Formula  Case  Theory  Remark  Result
amorphous InGaZnO4 (cooled at 270 K/ps)  O atom (neighbours Zn at 1.91 Å (which has 3 O), Zn at 1.93 Å (4 O), Zn at 2.07 Å (4 O), In at 2.24 Å (5 O); 2.67 Å from the defect) at an O vacancy (charge +1; the missing O was bonded to 2 In, 1 Ga and 1 Zn; nearest metals Ga at 1.9 Å, Zn at 2.0 Å, In at 2.2 Å, In at 2.3 Å and In at 3.7 Å)  LAK on r2SCAN geometries  a learned potential made the glass; it may ionize in a larger cell; this form is never the stable one in HSE06  s-projected atomic spin population (PAW sphere) 0.007 electrons; np↑ − np↓ within the atomic PAW sphere 0.027 electrons
amorphous multicomponent oxide with In, Ga and Zn cations in a mole ratio of 1:4:1  O atom (neighbours Ga at 1.89 Å (which has 4 O), Ga at 1.98 Å (4 O), In at 2.15 Å (5 O), In at 2.39 Å (6 O); 2.85 Å from the defect) at an O vacancy (charge +1; the missing O was bonded to 1 In, 2 Ga and 1 Zn; nearest metals Ga at 1.8 Å, In at 2.3 Å, Zn at 2.7 Å, Ga at 2.8 Å and Zn at 3.2 Å)  LAK on r2SCAN geometries  a learned potential made the glass; this form is never the stable one in HSE06  s-projected atomic spin population (PAW sphere) 0.010 electrons; np↑ − np↓ within the atomic PAW sphere 0.066 electrons
amorphous In-Zn mixed oxide with a molar In-to-Zn ratio of 1:5  Zn atom (neighbours O at 1.95, 1.98, 2.01 and 2.26 Å; nearest metal Zn at 2.83 Å; 2.08 Å from the defect) at an O vacancy (charge +1; the missing O was bonded to 2 In and 2 Zn; nearest metals In at 2.0 Å, Zn at 2.1 Å, In at 2.5 Å, Zn at 2.6 Å and Zn at 3.4 Å)  DFT (r2SCAN)  a learned potential made the glass; it may ionize in a larger cell; this form is never the stable one in HSE06  s-projected atomic spin population (PAW sphere) 0.003 electrons; np↑ − np↓ within the atomic PAW sphere 0.003 electrons; d component of the site-projected spin magnetisation (PAW sphere) 0.004 electrons